With r2SCAN+rVV10, we obtain for the reaction Si-Si + NH3 → Si-NH2 + H-Si of one molecule with one Si-Si bond in H$_{12}$Si$_{108}$ model of a-Si:H with 10% H (at one 2.48 Å bond picked for a low transition state, with the attacked Si bonded to 1 H and 3 Si, and the leaving Si to 4 Si at angles of 101°, 118° and 126° to the bond, with the molecule beside it, before it reacts) (remark: a learned potential made the glass; other bonds change too) a distance of the leaving Si from the Si under attack of 2.49 Å, a distance of the molecule's nitrogen atom from the attacked silicon atom of 4.03 Å, a distance between the N of the molecule and the transferred H of 1.03 Å and a d(Si_leaving–H_transferred) of 3.89 Å.